DFT results

Crystal	Case	Functional	Remark	Transition-state energy relative to that on the clean surface, both referenced to the gas phase [eV]
H2O(ads) → OH(ads) + H(ads) on Me-amd-precovered (2.4 nm⁻²) Ru(10-15)	1.69 nm² cell, Me-amd: N,N'-dimethylacetamidinate	RPBE//rev-vdW-DF2	the clean surface's cell may differ in width	0.33
reaction SiH2I2* → SiHI2* + H* on Si-terminated PtSi(011) (axes b < a < c) precovered with 3.8 CH3 per nm²	simulation cell of 1.58 nm² in the surface plane	rev-vdW-DF2	this method missed its lab check on clean surfaces' barriers; it binds differently on the clean surface	-0.13
CH3OH* → CH3O* + H* on acac-precovered Rh(211) (1.7 acac/nm²)	1.78 nm² cell, acac: acetylacetonate	optB88-vdW//rev-vdW-DF2	the same calculation in rev-vdW-DF2 missed its lab check on clean surfaces' barriers; the barrier may be too high, as the path starts above the reactants' lowest state; the clean surface's cell may differ in width	0.04
reaction Si2Cl6* → 2 SiCl3* on Ni-terminated δ-Ni2Si(100) (axes b < a < c) precovered with 1.9 CH2CHCH2 per nm²	simulation cell of 1.05 nm² in the surface plane	r2SCAN+rVV10//rev-vdW-DF2	the same calculation in rev-vdW-DF2 missed its lab check on clean surfaces' barriers; the barrier may be too high, as the path starts above the reactants' lowest state; the layer rearranges into a higher form than its reference, and a lower one may exist; the clean surface's value is doubtful; it binds differently on the clean surface	1.91
dissociation of SiH3CH3* into CH3* and SiH3* on the Si-terminated NbSi2(10-12) slab precovered by CH3O at 7.8 per nm²	simulation cell of 1.53 nm² in the surface plane	rev-vdW-DF2	this method missed its lab check on clean surfaces' barriers; the surface itself rearranges; the layer rearranges into a higher form than its reference, and a lower one may exist; the clean surface was searched harder than the layer; only an estimate, as no saddle converged; it binds differently on the clean surface	1.67
CH3CH2OH* → CH2CH2OH* + H* on Mo(110) precovered with 8.9 Cl/nm²	simulation cell of 1.12 nm² in the surface plane	rev-vdW-DF2	this method missed its lab check on clean surfaces' barriers; the layer rearranges into a higher form than its reference, and a lower one may exist; it binds differently on the clean surface	1.79
the reaction TiF4* + H* → TiF3* + HF* on Si-terminated C54-TiSi2(111) precovered with 17.6 H per nm²	1.36 nm² cell	rev-vdW-DF2	this method missed its lab check on clean surfaces' barriers; the layer has a lower arrangement that the search missed; the barrier may be too high, as the path starts above the reactants' lowest state; the surface itself rearranges; the layer rearranges into a higher form than its reference, and a lower one may exist; the search may have missed a lower arrangement of the layer; may include a further rebuilding of the surface; a lower path, on which other bonds change too, may exist; the clean surface's value is doubtful; the barrier may be too low, as DFT didn't follow the whole path; it binds differently on the clean surface	1.36
surface reaction CHCCHC_ads → CCHC_ads + CH_ads on Ir(111) with an O precoverage of 5.8 × 10¹⁴ atoms/cm²	simulation cell of 1.03 nm² in the surface plane	optB88-vdW//rev-vdW-DF2	the same calculation in rev-vdW-DF2 missed its lab check on clean surfaces' barriers; the barrier may be too high, as the path starts above the reactants' lowest state; the layer rearranges into a higher form than its reference, and a lower one may exist; the clean surface's value is doubtful	1.44